{"formula": "F diffusion along the symmetric tilt grain boundary of hcp Ru with boundary plane (11-21) and tilt axis [1-100]", "xc": "RPBE", "remark": "the same calculation in r2SCAN missed its lab check", "Em of the substitutional F–Ru vacancy pair along [1-100] [eV]": 1.79, "Em of the substitutional F–Ru vacancy pair along [11-2-6] [eV]": 1.91, "energy barrier for interstitial fluorine migration parallel to [1-100] [eV]": 0.73, "energy barrier for interstitial fluorine migration parallel to [11-2-6] [eV]": 0.73}